DFT results

the study of a defect (r2SCAN+rVV10, against HSE06's band edges) gives the hydrogen interstitial (H_i) in Cl5CuLi4 [I4/m] a defect formation energy for a midgap Fermi level, minimized over the allowed atomic chemical potentials of 1.70 eV.
the study of a defect (r2SCAN+rVV10, against HSE06's band edges) predicts that a phosphorus-for-sulfur substitution (P_S) in Ac2S2Te [P-3m1] has a defect formation energy for a midgap Fermi level, minimized over the allowed atomic chemical potentials of 0.92 eV.